DFT results

According to DFT-r2SCAN, orthorhombic VNiCu (space group Imm2) (-3% uniaxial strain along [001]) (remark: doubtful: the k-mesh, or the interpolation on it, may be too coarse) has a density of states at the Fermi level of 0.618 states/eV per atom. According to DFT-PBEsol, L11 NiCu (space group R-3m) has a density of states at the Fermi level of 0.787 states/eV per atom and a mean Fermi velocity of 3.847 10⁵ m/s. According to DFT (LDA), NiZnSn2 (space group P-3m1) (-3% biaxial strain in the (0001) plane) has a density of states at the Fermi level of 0.373 states/eV per atom, a mean Fermi velocity of 9.088 10⁵ m/s and a mean in-plane stress, positive in tension of -6.470 GPa. According to DFT-r2SCAN, orthorhombic Au$_{7}$Ag (space group Pmmm) (+1.5% uniaxial strain along [001]) has a density of states at the Fermi level of 0.281 states/eV per atom. At the AM05 level, tetragonal MnCoNi$_{6}$ (space group P4/mmm) shows a density of states at the Fermi level of 1.187 states/eV per atom, a spin polarisation near the Fermi level of -62.79 % and a largest spin moment on one atom of 3.064 μB. At the DFT-PBE level, 3C-elemental silver shows a density of states at the Fermi level of 0.275 states/eV per atom, a mean Fermi velocity of 14.21 10⁵ m/s, a shear modulus (Hill average) of 25.19 GPa, a Young's modulus (Hill average) of 68.78 GPa, an elastic constant C11 of 99.85 GPa and an elastic constant C12 of 77.84 GPa. In the lab, it shows a shear modulus of 30.3 GPa (fcc), a Young's modulus of 75.8 GPa (fcc, average), a C11 of 122.2 GPa (fcc, single crystal, 298 K, adiabatic) and a C12 of 93.4 GPa (fcc, 298 K). At the DFT-PBE level, cubic zirconium mononitride (space group Fm$\bar{3}$m) (at 9 GPa) shows a density of states at the Fermi level of 0.335 states/eV per atom, a mean Fermi velocity of 10.19 10⁵ m/s, a shear modulus (Hill average) of 165.8 GPa, a Young's modulus (Hill average) of 417.6 GPa, an elastic constant C11 of 622.6 GPa and an elastic constant C12 of 122.3 GPa. Experimentally, ZrN (Fm-3m) at ambient pressure has a shear modulus of 160 GPa. Experimentally, ZrN (fcc, Fm-3m) at ambient pressure has a Young's modulus of 495 GPa. Experimentally, ZrN (rock salt, Fm-3m) at ambient pressure has a C11 of 471 GPa and a C12 of 88 GPa. At the DFT-PBEsol level, orthorhombic TiMo (space group Cmmm) shows a density of states at the Fermi level of 1.162 states/eV per atom and a mean Fermi velocity of 4.525 10⁵ m/s. At the revPBE level, cubic TaZn$_{2}$ (space group Fd$\bar{3}$m) shows a density of states at the Fermi level of 0.406 states/eV per atom, a shear modulus (Hill average) of 89.54 GPa, a Young's modulus (Hill average) of 222.9 GPa, an elastic constant C11 of 270.5 GPa, an elastic constant C12 of 82.80 GPa and an elastic constant C44 of 86.76 GPa. At the DFT-PBE level, orthorhombic VW (space group Cmmm) (+1% biaxial strain in the (001) plane) shows a density of states at the Fermi level of 0.888 states/eV per atom, a mean Fermi velocity of 5.012 10⁵ m/s and a mean in-plane stress, positive in tension of 3.662 GPa. According to DFT (LDA), TiTaGe2 (space group Amm2) has a density of states at the Fermi level of 0.456 states/eV per atom and a mean Fermi velocity of 5.918 10⁵ m/s. According to DFT-PBE, orthorhombic PdNiSi$_{2}$ (space group Pmn2$_{1}$) has a density of states at the Fermi level of 0.297 states/eV per atom. At the DFT-PBEsol level, Ni2AgSn (space group Fm-3m) shows a density of states at the Fermi level of 0.541 states/eV per atom, a mean Fermi velocity of 6.416 10⁵ m/s, a shear modulus (Hill average) of 36.08 GPa, a Young's modulus (Hill average) of 100.6 GPa, an elastic constant C11 of 171.4 GPa and an elastic constant C12 of 152.8 GPa. According to DFT-PBE, Hg2Ga (space group P-62m) has a density of states at the Fermi level of 0.369 states/eV per atom. At the DFT-PBEsol level, orthorhombic InGaAsN (space group I2$_{1}$2$_{1}$2$_{1}$) shows a density of states at the Fermi level of 0.011 states/eV per atom. According to PW91, orthorhombic Mg$_{6}$LaAg (space group Amm2) (at 1.5 GPa) (remark: doubtful) has a density of states at the Fermi level of 0.393 states/eV per atom. At the DFT-PBEsol level, PtNi3Al4 (space group P4/mmm) (+1.6% biaxial strain in the (001) plane) shows a density of states at the Fermi level of 0.411 states/eV per atom. At the DFT-PBEsol level, cubic CaHoPd$_{2}$ (space group Fm$\bar{3}$m) (+1.5% biaxial strain in the (001) plane) (remark: not the ground state; doubtful) shows a density of states at the Fermi level of 2.424 states/eV per atom. According to RPBE, hexagonal Ta$_{2}$NbN$_{3}$ (space group P$\bar{6}$2m) has a density of states at the Fermi level of 0.120 states/eV per atom. According to DFT-PBE, hexagonal Ni$_{6}$AlSn$_{2}$ (space group P$\bar{6}$2m) has a density of states at the Fermi level of 0.618 states/eV per atom, a shear modulus (Hill average) of 42.39 GPa, a Young's modulus (Hill average) of 115.6 GPa, an elastic constant C11 of 217.6 GPa, an elastic constant C12 of 125.3 GPa and an elastic constant C13 of 115.1 GPa. At the DFT-r2SCAN level, rhombohedral CoNi$_{3}$Al$_{4}$ (space group R3) shows a density of states at the Fermi level of 0.672 states/eV per atom. At the PBEsol+SOC level, BaCu2As2 (space group I4/mmm) shows a density of states at the Fermi level of 0.494 states/eV per atom. According to DFT-PBEsol, tetragonal BaNi$_{2}$As$_{2}$ (space group I4/mmm) (at 16 GPa) has a density of states at the Fermi level of 0.518 states/eV per atom. At the DFT-PBE level, TaMo (space group Cmmm) shows a density of states at the Fermi level of 0.713 states/eV per atom, a mean Fermi velocity of 6.495 10⁵ m/s, a shear modulus (Hill average) of 78.00 GPa, a Young's modulus (Hill average) of 209.8 GPa, a Poisson's ratio (Hill average) of 0.345 and a longitudinal speed of sound in a polycrystal of 4.918 km/s. At the DFT-r2SCAN level, CsIn4Se3 (space group P4/mmm) shows a density of states at the Fermi level of 0.354 states/eV per atom. According to DFT-r2SCAN, cubic LiAuSb (space group F$\bar{4}$3m) (+3% uniaxial strain along [110], other dimensions held) has a density of states at the Fermi level of 0.423 states/eV per atom, a mean Fermi velocity of 7.970 10⁵ m/s, an energy relative to the unstrained cell of 4.357 meV/atom and a uniaxial stress, positive in tension of 2.165 GPa. According to DFT-PBEsol, rhombohedral FeIr$_{3}$Sn$_{4}$ (space group R3) (remark: not the ground state) has a density of states at the Fermi level of 0.618 states/eV per atom, a spin polarisation near the Fermi level of -68.49 % and a largest spin moment on one atom of 1.667 μB. According to DFT-r2SCAN, cubic CaHg$_{5}$ (space group F$\bar{4}$3m) (remark: doubtful) has a density of states at the Fermi level of 0.541 states/eV per atom. According to DFT-PBE, monoclinic AuSbS$_{2}$ (space group C2/m) (at 2 GPa) has a density of states at the Fermi level of 0.229 states/eV per atom. At the DFT-PBE level, RuNiAl2 (space group P4/mmm) shows a density of states at the Fermi level of 0.344 states/eV per atom and a mean Fermi velocity of 5.385 10⁵ m/s. According to RPBE, BaSrTa2O6 (space group P4/mmm) (+1.6% uniaxial strain along [100]) (remark: doubtful: the k-mesh, or the interpolation on it, may be too coarse) has a density of states at the Fermi level of 0.237 states/eV per atom.